DFT results

wurtzite AlN with Zn on 8.33% of the cation sites and Ti on 8.33% of the cation sites, (0001) film at +2% biaxial strain, one quasi-random Al40Zn4Ti4N48 cell by LDA (remark: not checked against measurements) => static permittivity perpendicular to c (at fixed strain) 9.50, static permittivity along c (at fixed strain) 13.08
amorphous Al2O3 surface bearing 7.2 OH groups per nm², inhibitor layer of (dimethylamino)dimethyl(octyl)silane (bound by SiMe2(nOct)(NMe2) + H* → SiC10H23* + C2H7N), 1.11 nm² cell by HSE06-D3(BJ)//r²SCAN+rVV10 (remark: r2SCAN+rVV10 missed its lab check on layers' densities and losses; one patch of a glass that a learned potential made; the slab has a lower form) => reaction energy per added molecule (from 0 to 0.9 per nm²) -1.81 eV, reaction energy per added molecule (from 0.9 to 1.8 per nm²) -1.30 eV, reaction energy per added molecule (from 1.8 to 2.7 per nm²) -1.28 eV, reaction energy per added molecule (from 2.7 to 3.6 per nm²) -0.78 eV
*MoO(C6H6) → *Mo(C6H6) + *O over Mo(110) by optB88-vdW//rev-vdW-DF2 (remark: the same calculation in rev-vdW-DF2 missed its lab check; the saddle has no imaginary mode on a rigid slab; the barrier may be too low, as DFT didn't follow the whole path) => activation barrier from the adsorbed reactant 0.83 eV
4H-SiC (P63mc, no. 186), O–C defect pair (O_i–C_i), 4H polytype, charge +2, Cs symmetry, local vibrational mode: the 3rd highest of 6 found about its light atoms by PBEsol at r²SCAN's lattice (remark: further local modes may be missing) => harmonic wavenumber 1043 cm-1
5-layer stack of WSe2 in AbA BcB CaC AbA BaB stacking, sites lettered from the bottom, anions in capitals by rev-vdW-DF2 (remark: not checked against measurements) => valence band maximum relative to the vacuum above -5.126 eV, conduction band minimum relative to the vacuum above -4.097 eV
the gas-phase reaction Ta(CH3)3Cl2 → Ta(CH2)(CH3)Cl2 + CH4 by transition-state theory on PBE0-D3(BJ) with Lindemann falloff (remark: the same calculation in ωB97M-V missed its lab check on main-group rates) => log10 of the rate constant in s⁻¹ (300 °C, in 100 Pa of N2) -0.6
β-Si3N4, Ge–C defect pair (Ge_Si–C_Si), charge 0, atom: N with 1 C at 1.50 Å, 1 Si at 1.76 Å and 1 Ge at 1.84 Å, 1.5 Å from the defect by r²SCAN => Bader charge of N (ground state) -1.61 e, change in the Bader charge of N (from the perfect crystal) 0.72 e
wurtzite GaN with Lu on 41.7% of the cation sites, stress-free, one quasi-random Ga28Lu20N48 cell, uniform polarization reversal through the layered hexagonal structure by r²SCAN+rVV10 (remark: not checked against measurements) => switching barrier 177.1 meV per formula unit, energy of the reversed state relative to the start, with the dopants left in place -4.6 meV per formula unit, spontaneous polarization (half the charge switched along c) 106.1 μC/cm²
low-density a-InGaZnO4 model with ρ = 5.24 g·cm⁻³, Ga atom (bonded to 5 O at 1.85 to 2.05 Å), defect-free, quenched sample 1 by LAK on r²SCAN geometries (remark: such values missed their lab check; a learned potential made the glass; the sign means little, as η is near 1) => quadrupole coupling C_Q of ⁷¹Ga 8.4 MHz
amorphous In-Zn mixed oxide with a molar In-to-Zn ratio of 1:1, Zn atom (bonded to 4 O at 1.91 to 2.06 Å), defect-free, quenched sample 4 by r²SCAN (remark: such values missed their lab check; a learned potential made the glass) => quadrupole coupling C_Q of ⁶⁷Zn 22.3 MHz, field-gradient asymmetry η 0.61
first transition state for In–P bond cleavage in In(OH)2(H2O)-PH2 (InP cluster model) by HF in water, 3 further explicit waters, etchant at 1 mol/L, a path on which the metal first binds the new group; at this point: H transfer by B3LYP-D4/C-PCM => In-P distance (bond to the leaving group) 2.534 Å, magnitude of the imaginary frequency 750 cm-1
HfSiO4 (I41/amd), vacancy of Si, charge -2, spin 1, about C2 symmetry, nucleus: Si with 4 O at 1.62 to 1.63 Å, 3.73 Å from the atom with the most spin, mean of 2 alike by DD-PBE0 on HSE06 geometries (remark: this charge is never the stable one; the isotropic part lacks core polarization) => isotropic ²⁹Si hyperfine coupling a -12.6 MHz, axial ²⁹Si hyperfine coupling b (A∥ = a + 2b) -1.40 MHz
substitutional N at the O site in a-InGaZnO with In:Ga:Zn = 1:1:2, at an O site originally bonded to Ga at 1.84 Å, Ga at 1.88 Å, Zn at 1.97 Å by DD-PBE0 (remark: a learned potential made the glass; not checked against measurements, and a related check on crystals missed; one site in one model) => reaction energy of filling the O vacancy (negative if favourable) (from ½N2, charge 0 when empty and -1 when filled, Fermi level at the conduction band minimum) -0.71 eV, reaction energy of filling the O vacancy (negative if favourable) (from ½N2, charge +2 when empty and -1 when filled, Fermi level at the conduction band minimum) -0.76 eV
amorphous In-Ga-Zn oxide (In:Ga:Zn = 2:1:1), O atom (bonded to 1 In, 1 Ga and 2 Zn; 3.07 Å from the defect) at interstitial H (charge -1; as H on metal; nearest metals Zn at 1.6 Å, Zn at 1.7 Å, In at 2.6 Å, Ga at 2.9 Å and Zn at 3.2 Å) by r²SCAN (remark: not checked against measurements; a learned potential made the glass; usually not the lowest form at this charge; includes a lasting rearrangement of the glass; without the cell's charged background, about 0.2 eV higher per unit of positive charge; with the core hole its sign may differ) => initial-state O 1s binding-energy shift (relative to its element's mean in the defect-free film) -0.02 eV, initial-state O 1s binding-energy shift (relative to the same atom without the defect) 0.32 eV
ZrO2 (P42/nmc, no. 137), interstitial Ti atom (Ti_i) by r²SCAN (remark: this charge state isn't settled) => distance from the Ti atom to its nearest neighbour, O (charge +2) 2.08 Å, distance from the Ti atom to its nearest neighbour, O (charge +1) 2.13 Å, distance from the Ti atom to its nearest neighbour, O (charge 0) 2.15 Å
amorphous SiO2 bearing 4.1 OH groups per square nanometer, I atom (in H2ISi; bonded to Si; accepting an H bond from O) of the adsorbed product of the step O-H* + SiH2I2 → O-SiH2I* + HI, coverage 0.69 per nm² by r²SCAN ΔSCF on r²SCAN+rVV10 geometries (remark: its lab check passed, but had no case like this; one small patch, and a learned potential made the glass; the surface is metastable, as it has a lower form; the product may have lower forms) => core-level I 3d5/2 binding energy (from the vacuum level of the adsorbate-free surface, calibrated to one measured line) 626.34 eV
W(110) (clean surface), reaction MoCl5 → MoCl5* (between the inhibitors) at a full inhibitor layer of butylamine (bound by BuNH2 → C4H10N* + ½ H2; 6.1 per nm²), less one molecule per cell,, 1.48 nm² cell, gas at 10 Pa by transition-state theory on rev-vdW-DF2//r²SCAN+rVV10 (remark: not checked against measurements; from a constrained structure, not a true saddle; its electronic state is in doubt; the adsorbed precursor is ionized, so this holds only at about one per cell; the top may be a constrained point on the way into the layer; with estimated vibrations) => log10 of the net rate per site in s⁻¹, ignoring competing reactions (250 °C) 2.7, log10 of the net rate per site in s⁻¹, ignoring competing reactions (400 °C) 2.2, log10 of the net rate per site in s⁻¹, ignoring competing reactions (550 °C) 0.9
amorphous multicomponent oxide with In, Ga and Zn cations in a mole ratio of 3:1:2, Zn atom (bonded to 4 O at 1.89 to 2.08 Å), defect-free, quenched sample 2 by r²SCAN (remark: such values missed their lab check; a learned potential made the glass) => quadrupole coupling C_Q of ⁶⁷Zn -23.3 MHz, field-gradient asymmetry η 0.77
thermal ALD of IrSi on Si-terminated IrSi(011) (axes b < a < c) from Ir(acac)3, then SiH2I2, doses: 10 Pa for 2 s then 100 Pa for 10 s, with 5 s purges, acac: acetylacetonate by a mean-field microkinetic model on optB88-vdW//rev-vdW-DF2 (worse than guessing on published processes) (remark: this model missed its lab check; growth from the precursor alone may be false; the model has no sink for the precursor's carbon, so any that stays limits growth; some by-products' volatility is assumed; no growth of IrSi, with solid SiO2 favoured; that may be false, as this functional puts deposition too far uphill) => net Ir growth per cycle (200 °C) 0.0058 atoms/nm², net Si growth per cycle (200 °C) 0.0097 atoms/nm²
Si(100)-(2×1), with one Cl on each dimer atom, surface Si atom (bonded to Cl and 2 Si, and to C of the adsorbate; 1.8 Å below the adsorbate-free surface's top heavy atom; one of 2 alike) beside reacted C2H4 (inserted into a surface Si-Si bond), coverage 0.85 per nm² by r²SCAN ΔSCF on r²SCAN+rVV10 geometries (remark: other products may be lower) => core-level Si 2p3/2 binding energy (from the vacuum level of the adsorbate-free surface, calibrated to one measured line) 105.85 eV, core-level Si 2p3/2 binding-energy shift (relative to the substrate's own line) 0.92 eV, initial-state part of the Si 2p3/2 shift (relative to the substrate's own line) 0.46 eV, final-state (screening) part of the Si 2p3/2 shift (relative to the substrate's own line) 0.46 eV
MgO, interstitial H atom (H_i), charge +1, atom: O with 1 H at 0.98 Å and 6 Mg at 2.17 to 2.29 Å, 1.0 Å from the defect by HSE06 ΔSCF on r²SCAN geometries (remark: such values missed their lab check; r2SCAN's shift here is over 25% off that measured for like bonds) => core-level O 1s binding-energy shift (relative to the perfect crystal) 3.27 eV
first intermediate in the aqueous cleavage of the Si-N bond of Si(NH2)3-N(SiH3)2 (a cluster model of silicon nitride) by two HF, 3 further explicit waters, etchant at 1 mol/L, its parts already together, associative path; at this point: adduct by B3LYP-D4/C-PCM => Si-N distance (bond to the leaving group) 1.753 Å, Si-F distance (new bond) 1.746 Å, angle between the new bond and the bond to the leaving group 92 degrees
reaction cyclo[C(CH3)(O)CHCHCHCH]* → (MeCp)* + O* on Rh(211) by rev-vdW-DF2 => C-O distance in the transition state (breaking bond) 1.93 Å, magnitude of the transition state's imaginary frequency (rigid slab) 295 cm-1, net Bader charge on the adsorbate in the transition state -0.66 e, zero-point correction to the forward barrier -0.03 eV
Cu(111) (clean surface), reaction pyrrole → C4H4N* + H* (by C-H scission), 0.88 nm² cell, gas at 10 Pa by transition-state theory on r²SCAN+rVV10 (remark: this method missed its lab check on sticking probabilities; with estimated vibrations) => log10 of the prefactor of the reaction from the adsorbed state in s⁻¹ (250 °C) 12.8, log10 of the rate constant of the reaction from the adsorbed state in s⁻¹ (250 °C) 1.0